Relaxed structures from a DFT study of Ga on As's site next to interstitial Li in GaAs (F-43m)

They can include metastable forms and reference structures, such as a clean host or a free molecule. Learned potentials proposed many of the starting structures, and made any amorphous part.

A periodic cell (As127Ga129Li, charge -1), relaxed in r2SCAN:
257
Lattice="-11.3357 11.3357 11.3357 11.3357 -11.3357 11.3357 11.3357 11.3357 -11.3357" pbc="T T T"
Ga 11.335 8.502 -8.502
Ga 8.502 11.337 -8.504
As 7.096 7.098 -7.086
As 12.752 7.085 -7.084
As 9.923 9.925 -7.086
As 7.084 12.752 -7.085
Ga 11.332 5.667 -5.669
Ga 8.507 8.509 -5.671
Ga 8.504 14.165 -5.666
Ga 5.672 16.995 -5.667
As 7.084 4.258 -4.255
As 4.251 7.085 -4.25
As 9.918 7.086 -4.253
As 7.084 9.919 -4.253
As 7.086 15.582 -4.25
As 4.26 18.407 -4.241
Ga 5.703 2.849 -2.798
Ga 11.335 2.834 -2.834
Ga 17.005 2.838 -2.834
Ga 8.501 5.669 -2.835
Ga 14.166 5.663 -2.841
Ga 5.664 8.501 -2.837
Ga 11.331 8.503 -2.832
Ga 8.499 11.333 -2.833
Ga 5.658 14.164 -2.843
Ga 2.834 16.995 -2.829
As 7.103 1.412 -1.398
As 12.753 1.418 -1.417
As 18.407 1.419 -1.405
As 4.246 4.258 -1.417
As 9.919 4.251 -1.416
As 15.584 4.251 -1.418
As 1.414 7.098 -1.405
As 7.083 7.085 -1.418
As 12.75 7.073 -1.43
As 4.248 9.919 -1.417
As 9.918 9.921 -1.416
As 1.416 12.752 -1.417
As 7.068 12.751 -1.433
As 4.251 15.582 -1.415
As 1.421 18.402 -1.398
Ga 5.672 -0.001 0.009
Ga 11.34 -0.001 0.003
Ga 16.996 0.003 0.006
Ga 2.832 2.833 -0.005
Ga 8.512 2.834 0.011
Ga 14.168 2.837 0.001
Ga 5.666 5.669 0
Ga 11.332 5.672 -0.001
Ga 2.83 8.509 0.006
Ga 8.5 8.503 0
Ga 14.154 8.499 -0.012
Ga 5.668 11.333 -0.002
Ga 11.329 11.337 0.018
Ga 2.835 14.165 0.003
Ga 8.486 14.159 -0.015
Ga -0.001 16.992 0.011
Ga 5.668 16.999 0.005
Ga 2.834 19.833 0.009
As 1.415 -1.415 1.417
As 7.086 -1.417 1.422
As 12.753 -1.421 1.419
As 18.418 -1.415 1.417
As 4.249 1.418 1.417
As 9.925 1.415 1.424
As 15.58 1.418 1.422
As 1.415 4.251 1.414
As 7.085 4.251 1.418
As 12.751 4.254 1.417
As -1.417 7.084 1.417
As 4.248 7.086 1.417
As 9.919 7.088 1.418
As 15.581 7.085 1.41
As 1.415 9.925 1.422
As 7.085 9.921 1.417
As 4.254 12.752 1.419
As 1.418 15.579 1.424
As -1.418 18.42 1.418
Ga 5.658 -2.825 2.839
Ga 2.83 0.003 2.835
Ga 8.504 -0.001 2.839
Ga 14.167 -0.003 2.836
Ga 0.002 2.831 2.831
Ga 5.667 2.834 2.834
Ga 11.338 2.837 2.837
Ga 17.003 2.834 2.834
Ga -2.823 5.657 2.834
Ga 2.832 5.667 2.832
Ga 8.5 5.672 2.831
Ga 14.167 5.673 2.835
Ga -0.001 8.502 2.834
Ga 5.669 8.503 2.83
Ga 11.329 8.529 2.828
Ga 2.836 11.338 2.836
Ga 8.518 11.337 2.828
Ga -0.004 14.167 2.837
Ga 5.677 14.168 2.835
Ga 2.835 17.001 2.839
As 15.584 4.252 4.25
As 7.071 7.073 4.249
As 12.746 7.091 4.245
As -1.418 9.92 4.25
As 7.094 12.754 4.25
As 7.068 -4.235 4.253
As 4.243 -1.409 4.254
As 9.92 -1.421 4.252
As 15.584 -1.421 4.25
As 1.416 1.418 4.252
As 7.084 1.418 4.252
As 12.751 1.416 4.25
As -1.41 4.244 4.253
As 4.244 4.246 4.25
As 9.918 4.254 4.25
As -4.233 7.066 4.256
As 1.417 7.085 4.251
As 4.254 9.921 4.25
As 9.903 9.91 4.266
As 1.417 12.754 4.25
As -1.421 15.587 4.25
As 4.254 15.585 4.252
Ga 5.668 -5.666 5.671
Ga 2.83 -2.832 5.672
Ga 8.499 -2.834 5.671
Ga 14.165 -2.843 5.664
Ga 0.001 0.002 5.671
Ga 5.665 0.003 5.672
Ga 11.337 -0.003 5.666
Ga 17.001 -0.004 5.665
Ga 2.831 2.832 5.671
Ga 8.502 2.837 5.667
Ga 14.166 2.834 5.665
Ga 0.004 5.665 5.67
Ga 5.66 5.663 5.665
Ga 11.336 5.673 5.666
Ga -2.826 8.497 5.669
Ga 2.837 8.504 5.665
Ga 8.489 8.499 5.653
Ga 14.178 8.474 5.677
Ga -5.64 11.327 5.677
Ga 0 11.339 5.665
Ga 5.677 11.34 5.664
Ga -2.839 14.169 5.666
Ga 2.836 14.168 5.666
As 7.085 -7.084 7.083
As 12.767 -7.07 7.094
As 4.248 -4.25 7.085
As 9.918 -4.251 7.083
As 1.415 -1.415 7.089
As 7.084 -1.415 7.085
As 12.751 -1.421 7.083
As -1.416 1.416 7.089
As 4.248 1.418 7.089
As 9.923 1.418 7.079
As 15.578 1.414 7.078
As 1.417 4.249 7.089
As 7.083 4.251 7.083
As 12.751 4.252 7.083
As -1.413 7.083 7.085
As 4.25 7.085 7.083
As 9.911 7.085 7.08
As -4.238 9.909 7.095
As 1.419 9.926 7.078
As 7.084 9.918 7.085
As 12.716 9.888 7.116
As 9.903 12.737 7.094
As -7.055 12.789 7.116
As -1.418 12.754 7.083
As 4.254 12.754 7.083
As 1.415 15.582 7.079
Ga 8.5 -5.667 8.501
Ga 14.154 -5.655 8.505
Ga 5.664 -2.83 8.503
Ga 11.331 -2.836 8.501
Ga 2.829 0.004 8.511
Ga 8.507 0.003 8.495
Ga 14.166 -0.003 8.5
Ga 0.001 2.833 8.511
Ga 5.667 2.838 8.504
Ga 11.335 2.834 8.502
Ga -2.83 5.664 8.503
Ga 2.836 5.67 8.502
Ga 8.501 5.668 8.5
Ga -5.662 8.496 8.508
Ga 0.005 8.511 8.493
Ga 5.668 8.505 8.499
Ga 11.32 8.466 8.538
Ga -8.494 11.327 8.53
Ga -2.826 11.335 8.507
Ga 2.837 11.339 8.5
Ga 8.489 11.351 8.505
As 12.746 -9.912 9.913
As 9.919 -7.086 9.916
As 7.083 -4.25 9.918
As 4.251 -1.417 9.919
As 9.918 -1.415 9.917
As 1.415 1.418 9.929
As 7.096 1.419 9.906
As -1.42 4.253 9.92
As 4.248 4.251 9.92
As 9.918 4.251 9.919
As -4.248 7.081 9.923
As 1.418 7.101 9.903
As 7.084 7.086 9.918
As -7.076 9.909 9.932
As -1.413 9.918 9.921
As 4.25 9.921 9.919
As 9.911 9.923 9.919
Ga 8.5 -8.499 11.332
Ga 5.666 -5.667 11.335
Ga 11.332 -5.667 11.332
Ga 8.501 -2.832 11.335
Ga 5.67 0.015 11.323
Ga 11.332 0.001 11.337
Ga 8.497 2.837 11.335
Ga 0.01 5.683 11.321
Ga 5.666 5.669 11.335
Ga -2.83 8.501 11.34
Ga 2.836 8.501 11.334
Ga 8.501 8.503 11.335
Ga 2.832 2.84 11.353
As 9.918 -9.918 12.75
As 1.432 -1.426 12.738
As 7.084 -1.412 12.746
As -1.439 1.439 12.732
As 4.259 1.402 12.738
As 1.394 4.272 12.732
As 7.085 -7.085 12.753
As 9.915 1.418 12.753
As 7.081 4.25 12.754
As -4.25 4.253 12.751
As -7.085 7.083 12.758
As -1.42 7.084 12.751
As 4.248 7.084 12.753
Ga 5.703 -2.869 14.155
Ga 8.496 0.002 14.171
Ga 2.77 0.064 14.181
Ga 0 2.833 14.171
Ga 5.64 2.84 14.164
Ga -2.85 5.683 14.18
Ga 2.832 5.651 14.164
Ga 8.497 5.669 14.167
Ga 0.001 8.492 14.171
Ga 5.667 8.5 14.166
Ga 1.356 1.478 15.526
As 4.281 -1.448 15.55
As 7.078 1.424 15.58
As -1.439 4.272 15.565
As 4.259 4.266 15.602
As 1.415 7.075 15.586
Ga 0.011 0.064 16.94
Li 2.762 0.071 16.933
Ga 2.77 2.823 16.94
Ga -2.817 2.84 17.002
Ga -0.007 5.651 17.002
Ga 5.67 5.68 16.988
Ga -0.006 2.84 19.811
Ga 0.001 0.002 22.667
